Cd diffusion along the Σ9 (221)[1-10] symmetric tilt grain boundary in fcc Cu / RPBE (remark: the same calculation in r2SCAN missed its lab check; may depend on the cell's width) / cadmium interstitial or interstitialcy migration barrier in the [114̄] direction: 0.65 eV